one Ca atom on free-standing monolayer 1T-SnS2 with two S vacancies, one in each face and as close as they can be was studied in r2SCAN+rVV10 (remark: not checked against measurements; may not be converged), where its permeation barrier across the sheet, referenced to the landing site equals 2.46 eV.
A C atom (bonded to 2 H and 2 C) of intact adsorbed (3-aminopropyl)triethoxysilane on monoclinic ZrO₂(1̄11) hydroxylated to 4.5 bridged OH groups/nm² (coverage 0.75 per nm²) was studied in PBEsol ΔSCF on r2SCAN+rVV10 geometries (remark: its lab check passed, but had no case like this; a bond of the surface opens), where its BE(C 1s) relative to E_vac of the surface prior to adsorption (single-line experimental calibration) equals 290.16 eV.
The etch step (*N)SiCl3 + Cl2(g) → *NCl + SiCl4(g) (Cl2 breaking the last Si-N back bond; once the site has reacted with 2 HCl) on β-Si3N4(0001) with 6.0 Cl and 6.0 NH per nm² (1.50 nm² cell) was studied in r2SCAN+rVV10 (remark: includes the strain of a crowded layer), where its r(N–Cl) (newly formed bond, product) equals 1.74 Å.
Within RPBE at r2SCAN's lattice, Si on the Al site paired with an O-site vacancy in theta-Al₂O₃ (charge +1, at a 3-fold site of O, C1 symmetry, atom: the defect's Si, with 3 O as neighbours) is found to have a highest local vibrational mode (LVM) frequency with only this atom allowed to move of 555 1/cm.
Within HSE06 ΔSCF, an Al atom (bonded to 4 O at 1.72 to 1.93 Å; 2.7 Å from the defect's centre; 5.1 Å into the amorphous Al2O3 from the other interface) at an O vacancy (charge +2; 4.2 Å into the amorphous Al2O3 from the interface) in a stack of non-crystalline HfO₂ layer over a non-crystalline Al₂O₃ underlayer (remark: atoms' shifts narrowly missed their lab check; one small model of the interface; includes a wider rearrangement of the stack; the frozen core made Al's shifts 12% off in test molecules) is found to have an Al 2p core-level shift with respect to the mean binding energy in the interior of a-Al₂O₃ without the defect of 0.76 eV.
An O atom (bonded to 1 Al at 1.79 Å, 1 Ga at 1.90 Å and 1 Zn at 1.97 Å; 4.3 Å from the defect's centre; 1.8 Å into the amorphous InGaZnO4 from the interface) at an O vacancy with added 2 Cl (charge 0; 0.4 Å into the amorphous InGaZnO4 from the interface) in a stack of amorphous Al2O3 on amorphous InGaZnO4 was studied in HSE06 ΔSCF (remark: atoms' shifts narrowly missed their lab check; one small model of the interface; includes a wider rearrangement of the stack), where its O 1s core-level shift with respect to the mean binding energy in the interior of a-InGaZnO₄ without the defect equals 0.35 eV.
A C atom (bonded to 3 F and C) of intact adsorbed CF3COOH on clean (0001) surface of cobalt (coverage 1.19 per nm²) was studied in r2SCAN on r2SCAN+rVV10 geometries, where its ground-state Bader charge of C equals 1.85 e, its C Bader charge (core-hole state, incl. hole charge) equals 0.84 e and its Bader electrons gained by the adsorbate upon core-hole creation (overestimates the charge transfer) equals 0.61.
Al on the Ti site paired with F on the O site in rutile TiO₂ (charge +1, spin 1/2, about C1 symmetry, nucleus: Al with 5 O at 1.85 to 1.94 Å and 1 F at 1.92 Å, part of the defect, 1.94 Å from the atom with the most spin) was studied in PBEsol on HSE06 geometries (remark: the sign means little, as η is near 1), where its e²qQ/h of ²⁷Al equals 3.69 MHz.
Interstitial Ta in MgZn3Se4 (space group P-43m) (an ordered alloy) was studied in DD-RSH-CAM (remark: a lower state may be missing; this method missed its lab check on levels), where its zero-phonon energy for electron capture at a centre of charge +3 equals 2.57 eV, its Franck–Condon relaxation energy on electron trapping by the +3 charge state equals 0.28 eV, its mean phonon energy of the q → q − 1 electron-capture transition with q = +3 equals 26 meV, its lower bound on the Huang–Rhys factor S for electron capture in charge state +3 equals 10.7, its classical barrier for nonradiative electron capture in the +3 charge state equals 4.69 eV and its emission peak energy for radiative electron capture in charge state +3 equals 2.29 eV.
Within r2SCAN-D4//ωB97X-D3(BJ), the reactant complex of the gas-phase protolysis MoI4 + HCOOH → Mo(HCOO)I3 + HI (triplet) (remark: not checked against measurements) is found to have a ΔH(298 K) relative to separated reactants of -42.0 kJ mol⁻¹.
C_O-H complex near the a-SiO₂/a-InGaZnO₄ interface (1.7 Å into the amorphous InGaZnO4 from interface 1) was studied in HISS (remark: one site in one model; a metastable level in HSE06; the passivant doesn't stay bonded at the defect; includes a wider rearrangement of the stack; an unsure charge correction; the same calculation in HSE06 missed its lab check), where its thermodynamic transition level ε(+4/+3) relative to the valence band maximum of amorphous InGaZnO₄ equals 2.11 eV.
Within r²SCAN, a Zn atom (bonded to 4 O; 3.53 Å from the defect) at an O vacancy holding one H (charge -1; as H on metal; the missing O was bonded to 1 In, 1 Ga and 2 Zn; nearest metals In at 2.0 Å, Zn at 2.0 Å, Zn at 2.1 Å, Ga at 2.2 Å and Zn at 3.4 Å) in In-Ga-Zn oxide (amorphous, 1:1:2 metal atomic ratio) (remark: such values missed their lab check; a learned potential made the glass; metals trap two of the electrons, and in HSE06 such forms are almost never as stable as charge +1; the sign means little, as η is near 1) is found to have a ⁶⁷Zn NQCC (C_Q) of 12.1 MHz and an asymmetry parameter of the nuclear quadrupole interaction of 0.99.
Within HSE06 on r2SCAN geometries, an In atom (bonded to 6 O; 2.85 Å from the defect) at interstitial H (charge -1; as H on metal; nearest metals In at 1.9 Å, In at 2.0 Å, Zn at 2.8 Å, In at 2.9 Å and Zn at 3.1 Å) in a-InZnO (In:Zn = 1:2) (remark: such values missed their lab check, which had only other elements; a learned potential made the glass; usually not the lowest form at this charge; the sign means little, as η is near 1) is found to have a ¹¹⁵In C_Q of 371 MHz.
B diffusion along the [12̄10] symmetric tilt boundary with a (202̄1) boundary plane in hcp Ru was studied in RPBE (remark: the same calculation in r2SCAN missed its lab check), where its ΔE for moving the solute from its most stable bulk Ru site to the segregation site (negative = downhill) equals -1.44 eV.
P on Si's site in ZrSiO4 (space group I41/amd) (net spin 1 μB at charge -2 and 0 μB at charge -3, in a metastable form at charge -2) was studied in DD-r2SCAN + one-dimensional multiphonon theory with HSE06 coupling (remark: it has rearranged away from the named sites; one charge is never the lowest (negative U); the repulsion is overstated; such values missed their lab check badly, and real capture can be far faster), where its electron capture cross-section σn at 300 K via direct multiphonon emission, defect charge q = -2 before capture equals 4.4e-22 cm².
Within rev-vdW-DF2//r2SCAN+rVV10, the ligand transfer F* + BBr3 → Br* + BFBr2, which hands Br to a top Hf atom (originally bonded to 5 F and 1 O) on amorphous HfO2 with 6.7 F per nm² (1.19 nm² cell) (remark: r2SCAN+rVV10 missed its lab check on barriers; a more strongly bound state lies off this path; no saddle was found; one patch of a glass that a learned potential made; the surface is metastable, as it has a lower form) is found to have an overall barrier height with desorption, max(Ej − Ei) for state j after state i of 0.64 eV.
Within r2SCAN+rVV10//rev-vdW-DF2, NbBr₅ adsorbed on a silicon-terminated NbSi₂(101̄2) slab precovered with 16.9 niobium atoms per nm² (1.53 nm² cell) (remark: the same calculation in rev-vdW-DF2 missed its lab check on clean surfaces; the surface itself rearranges; a bond is so stretched that an adsorbate may be little more than its pieces; the layer rearranges into a lower form than its reference; an adsorbed state may be short-lived; it may split as it lands; the layer is metastable) is found to have an E_ads (negative if bound) of -7.30 eV.
Au on the Hf site in ordered Hf₀.₅Zr₀.₅O₂ (space group Pc) (net spin 0 μB at charge -1 and 1 μB at charge -2) was studied in HSE06, where its ε(-/2-) − Ev equals 2.97 eV and its Ec − ε(-/2-) equals 2.65 eV.
Within PBEsol ΔSCF on r2SCAN+rVV10 geometries, a surface Si atom (bonded to F and Si, and to O and Ru of the adsorbate; 0.8 Å below the adsorbate-free surface's top heavy atom) beside reacted RuO4 (split into O2Ru (on Si) and 2 × O (on Si)) on 2×1-reconstructed Si(100) slab with both atoms of every dimer singly F-terminated (coverage 0.85 per nm²) (remark: its lab check passed, but had no case like this; other products may be lower) is found to have a BE(Si 2p3/2) relative to E_vac of the surface prior to adsorption (single-line experimental calibration) of 107.40 eV and a Si 2p3/2 relative binding energy (substrate line set to zero) of 1.76 eV.
gaseous WCpH2 (name: (cyclopentadienyl)dihydridotungsten) was studied in binary-encounter-Bethe (BEB) theory on G0W0 levels//ωB97X-D3(BJ) (remark: not checked against measurements; a ground state's spin is unsure), where its total electron impact ionisation cross-section at 8 eV equals 0.0843 Å², its total electron impact ionisation cross-section at 10 eV equals 0.784 Å², its total electron impact ionisation cross-section at 12 eV equals 2.28 Å², its total electron impact ionisation cross-section at 15 eV equals 4.74 Å², its total electron impact ionisation cross-section at 20 eV equals 8.91 Å² and its total electron impact ionisation cross-section at 30 eV equals 14.4 Å².
Within r2SCAN+rVV10, Sn-doped polar orthorhombic ZrO₂ (Pca2₁) with Sn on 6.25% of cation sites ((111) film at 0% biaxial strain, one quasi-random Zr30Sn2O64 cell, uniform polarization reversal with the polar and spacer layers swapping roles) is found to have a volume per cation at the transition state of 33.94 Å^3 and a calculated band-gap energy (at the transition state) of 4.45 eV.
Within PBEsol ΔSCF on HSE06 geometries, an O atom (bonded to 2 Si at 1.68 Å with an angle of 145°; 3.7 Å from the defect's centre; 2.7 Å into the amorphous Si4O5N2 from the other interface) at interstitial H (charge +1; 4.9 Å into the amorphous Si4O5N2 from the interface) in a stack of Si4O5N2 on Si(001) (remark: atoms' shifts narrowly missed their lab check; one small model of the interface) is found to have a defect-induced shift in the O 1s binding energy of the same atom of 0.43 eV, an O 1s binding-energy shift excluding final-state screening, vs. the same atom with no defect of 0.45 eV and a final-state component of the O 1s CLS vs. the same atom in the defect-free cell of -0.02 eV.
A surface Zn atom (bonded to 3 O, and to N of the adsorbate; 0.1 Å above the adsorbate-free surface's top heavy atom; one of 2 alike) beside the adsorbed product of the step N2H4 → NHNH2* + H* (N2H4 dissociates at a bond to H) on bare wurtzite ZnO(10-10) (coverage 0.75 per nm²) was studied in r2SCAN on r2SCAN+rVV10 geometries (remark: the product may have lower forms), where its ground-state Bader charge of Zn equals 1.26 e, its Zn Bader charge (core-hole state, incl. hole charge) equals 1.84 e and its spread of the Zn 2p3/2 initial-state shifts across like atoms (highest minus lowest) equals 0.31 eV.
An isolated 1.12 nm thick (110) slab of Hf1 N1 (space group Fm3̄m) (7 atomic layers, 300 K, current along [001]) was studied in RPBE on rescaled r2SCAN geometries (remark: not checked against measurements), where its ballistic Landauer conductance per unit width at μ − EF = -0.2 eV equals 9.88 G₀/nm, its ballistic Landauer conductance per unit width at μ − EF = -0.1 eV equals 10.9 G₀/nm, its ballistic Landauer conductance per unit width at μ − EF = +0.1 eV equals 11.8 G₀/nm and its ballistic Landauer conductance per unit width at μ − EF = +0.2 eV equals 12.0 G₀/nm.